DFT results

Within DFT-r2SCAN, BiNi2Te (space group Pbcm) is found to have a λ at the reflectance dip of 480 nm and a reflectance at the dip minimum of 47 %. Within DFT-r2SCAN, Au2CaZn6 (space group P4/mmm) is found to have a hyperbolic spectral bandwidth Δ(ħω) of 0.00 eV and an average interband dielectric loss factor ε″ over the 800–2500 nm band of 47. AgRuSc4 (space group P4/mmm) was studied in DFT-r2SCAN, where its first-neighbor distance r(Sc–Ru) equals 2.76 Å and its first-neighbor distance r(Sc–Ag) equals 2.96 Å. Within r2SCAN+rVV10, CaPb2Cl6 (space group P42/mnm) is found to have a V/N of 31.3 Å3/atom. RhAs2O6 (space group C2/m) was studied in r2SCAN shifted to the HSE06 gap, where its refractive index at 589 nm in a direction 25° from the a axis equals 2.19, its nb(589 nm) equals 2.31 and its index of refraction at 589 nm for light polarized 30° from the c-axis equals 2.33. Within r2SCAN shifted to the HSE06 gap, BiCa2O6Sc (space group P2_1/c) is found to have a static refractive index n(0) of 2.03, a high-frequency relative permittivity of 4.12, an optical constant n at 589 nm of 2.09, a birefringence in the long-wavelength limit of 0.015, a birefringence (λ = 589 nm) of 0.015 and an Abbe number (νd) of 23. Within DFT-r2SCAN, Mg5Pd2Sr (space group Immm) (remark: metallic, and in good metals electrons carry most of the heat) is found to have a bulk-to-shear modulus ratio of 2.22, a longitudinal elastic wave velocity (vl) of 4.38 km/s, a transverse sound velocity of 2.32 km/s, an average acoustic velocity of 2.59 km/s, a Debye characteristic temperature of 272 K and an amorphous limit of the lattice thermal conductivity of 0.62 W m⁻¹ K⁻¹. La3MnAl3Ge2 (space group P-62m) was studied in DFT-r2SCAN, where its highest spin moment in any atom-centred sphere equals 3.62 μB. AuS2TeY4 (space group P2/m) was studied in DFT-r2SCAN, where its electron occupation of the 4d subshell per yttrium atom equals 2.2, its EF-referenced center of mass of the occupied Y 4d partial DOS equals -3.10 eV, its electron occupation of the 5d subshell per gold atom equals 9.6, its EF-referenced center of mass of the occupied Au 5d partial DOS equals -5.12 eV, its electron occupation of the 5s subshell per tellurium atom equals 1.6 and its EF-referenced center of mass of the occupied Te 5s partial DOS equals -12.60 eV. Ag2Pd5W (space group I4/mmm) was studied in DFT-r2SCAN, where its bare conduction-electron plasma energy Ep equals 3.49 eV, its minimum unscreened plasma energy over polarizations equals 2.66 eV, its lowest plasmon excitation energy equals 21.98 eV, its localized surface plasmon resonance quality factor −ε1/ε2 at 633 nm equals 0.14, its solar absorptance at zero transmittance equals 36 % and its luminous transmittance of a 10 nm thick film equals 12 %. Within r2SCAN+rVV10, C12H8N2O4S3 (space group P-1) is found to have a formation enthalpy of -0.03 eV atom⁻¹. Within DFT-r2SCAN, FrCm(SeO4)2 (space group P-3) is found to have an avg. Bader charge (Fr) of 0.94 e, a mean net Bader charge per curium atom of 2.30 e, an avg. Bader charge (Se) of 3.00 e and an avg. Bader charge (O) of -1.16 e.